Computed values

[r2SCAN+rVV10] MoCl3 (Pm-3m): formation energy from the elements = -1.0 eV per atom; vs experimental value: MoCl3 (α, C2/m): formation enthalpy = -403.3 kJ/mol (298.15 K)
[r2SCANh] NaLa₂TaO₆ (R3): formation energy from the elements = -3.3 eV per atom
[r2SCAN] alpha-LiIO₃: formation energy from the elements = -1.0 eV per atom; vs experimental value: formation enthalpy = -120.31 kcal/mol (298 K)
[r2SCAN+rVV10] BaMgTe₂ (Pnma): formation energy from the elements = -1.5 eV per atom